Computed values

Calculations on β-Li3PO4 (space group Pmn21) with r2SCAN yield an electronic permittivity of 2.44, an ionic permittivity of 2.89, a refractive index of 1.56, a birefringence of 0.013, a reflectance below the gap of 0.048 and an electronic polarisability of 5.94 Å³ per formula unit. Measurements on Li3PO4 (Pmn21) find a refractive index of 1.557 (lithiophosphate, at 589 nm, middle principal value).

Calculations on cubic ZnIn2S4 (space group Fd-3m) with r2SCAN yield a highest phonon frequency of 357 cm-1, a mean phonon frequency of 195 cm-1, a Debye temperature of the mean phonon frequency of 375 K, a widest phonon gap of 11 cm-1, a zero point energy of 36.3 meV/atom and an isochoric specific heat at 298 K of 0.378 J/(g K).

With HSE06, we obtain for monoclinic KLuW2O8 an electronic permittivity of 3.92, a refractive index of 1.98, a birefringence of 0.080, a reflectance below the gap of 0.108 and an electronic polarisability of 18.2 Å³ per formula unit. As measured, it has a refractive index of 2.03 (monoclinic I2/c, at 1000 nm, middle principal value).

Calculations on electrons in SrO3 (space group Aea2) with r2SCAN with spin–orbit coupling yield a Seebeck coefficient at 600 K (doping 1e+18 per cm³) of -626 μV/K, a Seebeck coefficient at 600 K (doping 1e+19 per cm³) of -428 μV/K, a Seebeck coefficient at 600 K (doping 1e+20 per cm³) of -238 μV/K and a Seebeck coefficient at 600 K (doping 1e+21 per cm³) of -99 μV/K.